| Crystal | Symmetry | Case | Theory | Remark | Result | expt. |
|---|---|---|---|---|---|---|
| PbY2Si | Amm2 | lattice parameters set to Y2SiGe values | DFT-HSE06 | - | calculated E_g 0.0 eV | - |
| Sr2CN2H2 | P-3m1 | - | DFT-PBEsol | without LO-TO splitting | ω_max(Γ) 2100 cm^-1 | - |
| Zn7Se6Te | R3m | - | DFT-r2SCAN | - | cell parameter a 4.053 angstrom; c 69.47 angstrom; mass density 5.338 g/cm^3; avg. NN distance r_NN 2.462 angstrom | - |
| SiC (silicon carbide) | P3m1 | strained +0.75% in shear between [11-20] and [0001] | MVS | - | direction-averaged hole mass m_h (harmonic mean) 0.622 m_e; optical transition energy (median) 8.402 eV | unstrained SiC (6H, P63mc): hole mass 1 m_e (single overall value) |
| tetragonal CHN | I4mm | - | HSE06+D3 | without LO-TO splitting | ω_max(Γ) 3206 cm^-1 | - |
| SbF3 (antimony trifluoride) | P6_3/mmc | - | DFT-r2SCAN | - | m_e* 4.89 m_e | - |
| Al3Ga5C6 | Pm | - | DFT-PBEsol | - | V/N 12 Å³ per atom | - |
| K2ZrF6 | P-62m | - | DFT-PBEsol | - | mass density 3.808 g/cm^3; avg. NN distance r_NN 2.239 angstrom; cell parameter a 6.417 angstrom; c 3.466 angstrom; average distance from the Zr site to its 9 nearest neighbors 2.178 angstrom | K2ZrF6 (phase not stated): density 3.48 g/cm³ (monoclinic crystal) |